## a-InGaZnO4 at a low density of 4.75 g/cm³, Zn atom (bonded to 4 O; 3.98 Å from the defect) at an O vacancy (charge 0; the missing O was bonded to 1 In, 1 Ga and 1 Zn; nearest metals In at 1.6 Å, Ga at 1.7 Å, Zn at 1.8 Å, In at 3.7 Å and Zn at 4.0 Å)
r²SCAN results
remark: such values missed their lab check; a learned potential made the glass
quadrupole coupling C_Q of ⁶⁷Zn: 15.4 MHz
field-gradient asymmetry η: 0.89

## In-Ga-Zn oxide (amorphous, 5:1:6 metal atomic ratio), Zn atom (bonded to 4 O; 2.59 Å from the defect) at interstitial H (charge +1; as a hydroxyl; nearest metals Zn at 2.5 Å, Zn at 2.6 Å, In at 2.6 Å, In at 2.6 Å and In at 2.8 Å)
LAK on r2SCAN geometries results
remark: such values missed their lab check; a learned potential made the glass
quadrupole coupling C_Q of ⁶⁷Zn: 20.9 MHz

## a-Ga-Zn-O (cation ratio Ga:Zn = 1:5), Zn atom (bonded to 4 O at 1.89 to 2.03 Å), defect-free, melt-quenched sample 1
r²SCAN results
remark: such values missed their lab check; a learned potential made the glass
quadrupole coupling C_Q of ⁶⁷Zn: -6.2 MHz
field-gradient asymmetry η: 0.40

## amorphous In-Ga-Zn oxide (In:Ga:Zn = 1:3:2), Zn atom (bonded to 4 O at 1.95 to 2.07 Å), defect-free, quenched sample 2
LAK on r2SCAN geometries results
remark: such values missed their lab check; a learned potential made the glass
quadrupole coupling C_Q of ⁶⁷Zn: 17.3 MHz

## a-In-Zn-O (cation ratio In:Zn = 1:3), Zn atom (bonded to 4 O; 3.12 Å from the defect) at interstitial H (charge +1; as a hydroxyl; nearest metals Zn at 2.3 Å, Zn at 2.4 Å, Zn at 2.4 Å, Zn at 2.6 Å and Zn at 2.6 Å)
r²SCAN results
remark: such values missed their lab check; a learned potential made the glass
quadrupole coupling C_Q of ⁶⁷Zn: -19.5 MHz
field-gradient asymmetry η: 0.71

## In-Ga-Zn oxide (amorphous, 1:1:2 metal atomic ratio), Zn atom (bonded to 4 O; 3.07 Å from the defect) at interstitial H (charge -1; as H on metal; nearest metals Zn at 1.7 Å, Zn at 1.8 Å, Ga at 2.2 Å, Zn at 2.9 Å and Zn at 3.1 Å)
HSE06 on r2SCAN geometries results
remark: such values missed their lab check; a learned potential made the glass; usually not the lowest form at this charge; includes a lasting rearrangement of the glass
quadrupole coupling C_Q of ⁶⁷Zn: 24.3 MHz

## a-Ga-Zn-O (cation ratio Ga:Zn = 1:1), Zn atom (bonded to 5 O; 2.83 Å from the defect) at interstitial H (charge -1; as H on metal; nearest metals Zn at 1.7 Å, Zn at 1.9 Å, Zn at 2.3 Å, Zn at 2.8 Å and Zn at 3.0 Å)
r²SCAN results
remark: such values missed their lab check; a learned potential made the glass; usually not the lowest form at this charge; includes a lasting rearrangement of the glass
quadrupole coupling C_Q of ⁶⁷Zn: 13.2 MHz
field-gradient asymmetry η: 0.23

## a-Ga-Zn-O (cation ratio Ga:Zn = 1:2), Zn atom (bonded to 4 O at 1.87 to 2.09 Å), defect-free, melt-quenched sample 1
LAK on r2SCAN geometries results
remark: such values missed their lab check; a learned potential made the glass
quadrupole coupling C_Q of ⁶⁷Zn: -24.9 MHz

## In-Ga-Zn oxide (amorphous, 5:1:3 metal atomic ratio), Zn atom (bonded to 4 O; 2.31 Å from the defect) at an O vacancy holding two H (charge +2; as one H on metal and a hydroxyl; the missing O was bonded to 2 In and 1 Zn; nearest metals In at 2.0 Å, In at 2.1 Å, Zn at 2.3 Å, In at 3.2 Å and Zn at 3.3 Å)
LAK on r2SCAN geometries results
remark: such values missed their lab check; a learned potential made the glass
quadrupole coupling C_Q of ⁶⁷Zn: 20.9 MHz

## In-Ga-Zn oxide (amorphous, 1:3:6 metal atomic ratio), Zn atom (bonded to 4 O; 3.68 Å from the defect) (the lower in coupling of 2 such) at an O vacancy holding one H (charge -1; as H on metal; the missing O was bonded to 1 Ga and 3 Zn; nearest metals Zn at 1.4 Å, Zn at 1.4 Å, Zn at 1.6 Å, Zn at 3.4 Å and Zn at 3.4 Å)
HSE06 on r2SCAN geometries results
remark: such values missed their lab check; a learned potential made the glass; metals trap two of the electrons, and in HSE06 such forms are almost never as stable as charge +1
quadrupole coupling C_Q of ⁶⁷Zn: 20.0 MHz

## amorphous In-Ga-Zn oxide (In:Ga:Zn = 2:1:2), Zn atom (bonded to 3 O at 1.86 to 1.89 Å), defect-free, quenched sample 1
LAK on r2SCAN geometries results
remark: such values missed their lab check; a learned potential made the glass
quadrupole coupling C_Q of ⁶⁷Zn: 56.9 MHz

## amorphous In-Ga-Zn oxide (In:Ga:Zn = 1:2:1), Zn atom (bonded to 5 O; 2.50 Å from the defect) at interstitial H (charge +1; as a hydroxyl; nearest metals Zn at 2.4 Å, Zn at 2.5 Å, Zn at 2.7 Å, Ga at 3.1 Å and Ga at 3.1 Å)
LAK on r2SCAN geometries results
remark: such values missed their lab check; a learned potential made the glass
quadrupole coupling C_Q of ⁶⁷Zn: 14.4 MHz

## In-Ga-Zn oxide (amorphous, 3:1:2 metal atomic ratio), Zn atom (bonded to 4 O; 3.12 Å from the defect) at interstitial H (charge -1; as H on metal; nearest metals Zn at 1.8 Å, In at 1.9 Å, In at 2.8 Å, Zn at 3.1 Å and Ga at 3.3 Å)
LAK on r2SCAN geometries results
remark: such values missed their lab check; a learned potential made the glass; usually not the lowest form at this charge
quadrupole coupling C_Q of ⁶⁷Zn: -15.8 MHz

## a-In-Zn-O (cation ratio In:Zn = 1:5), Zn atom (bonded to 3 O and 1 H; to 4 O without the defect; 1.67 Å from the defect) at interstitial H (charge -1; as H on metal; nearest metals Zn at 1.7 Å, Zn at 1.7 Å, In at 2.7 Å, In at 3.0 Å and Zn at 3.0 Å)
HSE06 on r2SCAN geometries results
remark: such values missed their lab check; a learned potential made the glass; usually not the lowest form at this charge
quadrupole coupling C_Q of ⁶⁷Zn: 13.8 MHz

## In-Ga-Zn oxide (amorphous, 1:1:4 metal atomic ratio), Zn atom (bonded to 4 O; 3.59 Å from the defect) at an O vacancy holding one H (charge +1; as H on metal; the missing O was bonded to 4 Zn; nearest metals Zn at 2.1 Å, Zn at 2.3 Å, Zn at 2.4 Å, Zn at 2.6 Å and Zn at 3.3 Å)
r²SCAN results
remark: such values missed their lab check; a learned potential made the glass; includes a lasting rearrangement of the glass
quadrupole coupling C_Q of ⁶⁷Zn: -22.4 MHz
field-gradient asymmetry η: 0.51

## a-In-Zn-O (cation ratio In:Zn = 1:1), Zn atom (neighbours O at 1.94, 1.97 and 2.11 Å; H at 1.77 and 1.79 Å; nearest metal In at 2.87 Å; 1.77 Å from the defect) at an O vacancy holding two H (charge 0; as two H on metals; the missing O was bonded to 3 In and 1 Zn; nearest metals Zn at 1.9 Å, In at 2.1 Å, In at 2.2 Å, In at 2.7 Å and Zn at 3.2 Å)
HSE06 on r2SCAN geometries results
remark: such values missed their lab check; a learned potential made the glass
quadrupole coupling C_Q of ⁶⁷Zn: 24.4 MHz
field-gradient asymmetry η: 0.25

## amorphous In-Ga-Zn oxide (In:Ga:Zn = 2:1:1), Zn atom (bonded to 4 O; 3.53 Å from the defect) at interstitial H (charge +1; as a hydroxyl; nearest metals Zn at 2.4 Å, In at 2.6 Å, Zn at 2.6 Å, Ga at 2.7 Å and In at 2.8 Å)
HSE06 on r2SCAN geometries results
remark: such values missed their lab check; a learned potential made the glass; includes a lasting rearrangement of the glass
quadrupole coupling C_Q of ⁶⁷Zn: -14.4 MHz